Computed values

Q: What does revPBE+D3(BJ) give for PbCdSSe (space group No. 160) (at 2 GPa)?
A: The hole conductivity effective mass (directional harmonic mean) is 0.434 m0.

Task: estimate the PBE+U result for KMgNiF6 (space group No. 74).
Answer: magnetic moment per atom 0.00 Bohr magnetons per atom

Task: estimate the PBE result for MnPtGe (space group No. 189).
Answer: a-axis length 6.611 Å and lattice parameter c 3.685 Å

Task: estimate the PBEsol result for Ir3NiSi4 (space group R3).
Answer: heat of formation -0.62 eV/atom

Task: estimate the rigid-ion Morse (force field) result for MgZnAl4O8 (space group No. 216).
Answer: polycrystalline shear modulus in the Voigt-Reuss-Hill approximation 83.64 GPa, polycrystalline Young's modulus (Hill) 222.6 GPa, C11 280.4 GPa, C12 188.1 GPa and C44 124.4 GPa

Q: What does PBE give for a sheet of AgInI2 (+0.8% uniaxial strain along a shortest lattice vector)?
A: The in-plane strain perpendicular to the loading direction is -0.088 %.

Task: estimate the PBEsol result for a 2D sheet of In2Sb2S3Te2Se (on the lattice of Bi2Sb2S3Te2Se).
Answer: electron effective mass 0.18 m0

Task: estimate the PBEsol result for Sr2AlTaO6 (space group No. 123) (+1.5% biaxial strain in the (110) plane) (remark: doubtful).
Answer: electron effective mass 0.40 m0

Q: What does PBE give for GaAlBN3 (space group No. 156)?
A: The electron effective mass is 0.36 m0.

Task: estimate the mBJ result for InGaO3 (space group C2/m) (at 16 GPa).
Answer: electron effective mass 0.32 m0

Q: What does r2SCAN+rVV10 give for BiSc3Se2Te4 (space group No. 160)?
A: The calculated minimum direct band gap is 0.834 eV.

Q: What does PBEsol give for Ge7Si9 (space group Pm) (+2.4% biaxial strain in the (010) plane)?
A: The longest Ge–neighbour distance in the first coordination sphere is 2.508 Å and the relative change in the (010) interplanar spacing is -1.053 %.

Q: What does PBEsol give for Sr2TiSnO6 (space group No. 87) (remark: doubtful)?
A: The hole conductivity effective mass (directional harmonic mean) is 1.703 m0.

Q: What does PET-OMat-S (machine-learned potential) give for HfMoN2 (space group No. 164)?
A: The frequency of the lowest Γ-point optical mode (negative values denote imaginary frequencies) is 134.8 cm⁻¹.

Task: estimate the PET-OMAD-S (machine-learned potential) result for Pd2GeSi (space group No. 26).
Answer: frequency of the lowest Γ-point optical mode (negative values denote imaginary frequencies) 91.62 cm⁻¹

Task: estimate the PET-OMat-S (machine-learned potential) result for FeB-type YCu.
Answer: V/N 21.5 A^3/atom

Task: estimate the TPSS result for Cs2AgSbCl6 double perovskite (space group Fm-3m).
Answer: hole conductivity effective mass (directional harmonic mean) 0.429 m0

Q: What does PBE give for CrMoN2 (space group No. 25) (-1.5% biaxial strain in the (001) plane)?
A: The calculated energy band gap is 0.00 eV.

Q: What does PBEsol give for MgSiP2 (space group No. 166)?
A: The heat of formation is -0.28 eV/atom.

Task: estimate the r2SCAN result for a sheet of W2SSe3.
Answer: hole conductivity effective mass (directional harmonic mean) 0.427 m0

Task: estimate the PBEsol result for Ba3ZrRu2O9 (space group No. 123).
Answer: ρ_calc 7.066 g/cm3, mean nearest-neighbor separation 2.166 Å, a-axis length 4.068 Å, lattice parameter c 12.06 Å and average of the 6 shortest interatomic distances from the Ru site 2.010 Å

Task: estimate the PBEsol result for Li5ZrNAs2 (space group No. 123).
Answer: frequency of the lowest Γ-point optical mode (negative values denote imaginary frequencies) -105.4 cm⁻¹

Task: estimate the PET-MAD-S 1.6 (machine-learned potential) result for NbMo2 (space group Fmmm).
Answer: polycrystalline shear modulus in the Voigt-Reuss-Hill approximation 76.96 GPa, polycrystalline Young's modulus (Hill) 199.0 GPa, Poisson's ratio νH in the Hill approximation 0.293, longitudinal wave speed cL in a polycrystal 5.238 km/s, vt (polycrystal) 2.833 km/s and Debye temperature ΘD from the average sound velocity 370.2 K

Task: estimate the revTPSS result for CoNi2AgAl4 (space group No. 123).
Answer: calculated energy band gap 0.00 eV

Task: estimate the rev-vdW-DF2 result for ReMoTe4 (space group P-6m2).
Answer: V/N 25.6 A^3/atom

Q: What does rev-vdW-DF2 give for Cd4SSe3 (space group No. 123)?
A: The heat of formation is -0.51 eV/atom.

Task: estimate the optB88-vdW result for HfV4C3 (space group No. 194) (-1% uniaxial strain along [0001]).
Answer: calculated energy band gap 0.00 eV

Q: What does LDA give for ThCu2 (space group No. 191) (remark: without LO-TO splitting)?
A: The top zone-centre optical mode is 203 cm⁻¹.

Q: What does r2SCAN give for a 2D sheet of As2O3?
A: The electron affinity is 2.09 eV.

Task: estimate the PBE0@PBE result for W2SeTe3 (space group No. 187) (P3m1 order with 0% unlike pairs).
Answer: calculated energy band gap 1.40 eV

Q: What does HSE06@PBE give for In2SeS (space group No. 160) (+1.5% biaxial strain in the (0001) plane)?
A: The calculated energy band gap is 0.75 eV.

Task: estimate the PBE result for CsCl-type SiRu (space group No. 221).
Answer: longitudinal wave speed cL in a polycrystal 6.830 km/s, vt (polycrystal) 3.535 km/s and Debye temperature ΘD from the average sound velocity 505.0 K